Computed values

TiP [P63/mmc] by DFT-PBEsol -> energy of formation -1.22 eV/atom; vs experiment: TiP (hexagonal, P63/mmc): formation enthalpy -283 kJ/mol (298 K)
PdAgSn<sub>2</sub> [P-3m1] by DFT (LDA) (remark: doubtful: it includes the strain energy of another functional's geometry) -> energy of formation -0.25 eV/atom
ordered Mg<sub>0.5</sub>Hg<sub>0.5</sub>S [P-4m2] by DFT-r2SCAN (remark: doubtful: it includes the strain energy of another functional's geometry) -> energy of formation -0.92 eV/atom
ZrW<sub>3</sub>N<sub>4</sub> [Pm-3m] by DFT-r2SCAN -> energy of formation -0.28 eV/atom